[r2SCAN + SOC] CrF8Sr2 (space group C2/m): chromium orbital moment m_orb for the [−0.61 0 1] spin direction = -0.053 μ_B, chromium orbital moment m_orb for the [0.42 0 1] spin direction = -0.036 μ_B
[r2SCAN + SOC] Al5Mn2Y (space group I4/mmm): μ_orb of Mn (spins ∥ c) = 0.017 μ_B, μ_orb of Mn (spins ∥ a) = 0.014 μ_B
[r2SCAN + SOC] FeGaNb4 (space group P4/mcc): μ_orb of Fe (spins ∥ a) = 0.039 μ_B
[r2SCAN + SOC] Cu2I6Tc (space group R-3): technetium orbital moment m_orb for the [0.28 0.02 1] spin direction = 0.087 μ_B, iodine orbital moment m_orb for the [0.28 0.02 1] spin direction = 0.001 μ_B, technetium orbital moment m_orb for the [1 0.77 −0.02] spin direction = 0.126 μ_B, iodine orbital moment m_orb for the [1 0.77 −0.02] spin direction = -0.003 μ_B
[r2SCAN + SOC] Ni2Se6Ta (space group C2/m): orbital magnetic moment of nickel with spins along [3 0 −1] = 0.025 μ_B, orbital magnetic moment of tantalum with spins along [3 0 −1] = -0.022 μ_B, nickel orbital moment m_orb for the [0.27 0 1] spin direction = 0.016 μ_B, tantalum orbital moment m_orb for the [0.27 0 1] spin direction = -0.014 μ_B
[r2SCAN + SOC] Sc3Zr3MnAs2 (space group P-62m): μ_orb of Sc (spins ∥ c) = -0.004 μ_B, μ_orb of Zr (spins ∥ c) = -0.003 μ_B, μ_orb of Mn (spins ∥ c) = -0.006 μ_B, orbital magnetic moment of scandium with spins along [210] = -0.002 μ_B, orbital magnetic moment of zirconium with spins along [210] = -0.005 μ_B, orbital magnetic moment of manganese with spins along [210] = -0.005 μ_B
[r2SCAN + SOC] MgFe2RuC (space group P4/mmm): orbital magnetic moment of iron with spins along [1 −1 0] = 0.050 μ_B
[r2SCAN + SOC] Co2Ni5 (space group C2/c): cobalt orbital moment m_orb for the [0.65 0 1] spin direction = 0.079 μ_B
[r2SCAN + SOC] NiPtRhTi (space group Pmmm): μ_orb of Ni (spins ∥ c) = 0.006 μ_B, μ_orb of Rh (spins ∥ c) = 0.019 μ_B, μ_orb of Pt (spins ∥ c) = 0.038 μ_B, Ti orbital moment for magnetization along the b axis = -0.008 μ_B
[r2SCAN + SOC] BiCr2FeO8 (space group C2/m): Fe orbital moment for magnetization along the b axis = 0.019 μ_B, iron orbital moment m_orb for the [0.19 0 1] spin direction = 0.018 μ_B, chromium orbital moment m_orb for the [0.19 0 1] spin direction = -0.028 μ_B
[r2SCAN + SOC] P4V (space group C2/m): vanadium orbital moment m_orb for the [1 0 −0.40] spin direction = -0.006 μ_B
[r2SCAN + SOC] Al7Fe5Y (space group Imm2): μ_orb of Y (spins ∥ c) = -0.006 μ_B, μ_orb of Y (spins ∥ a) = -0.014 μ_B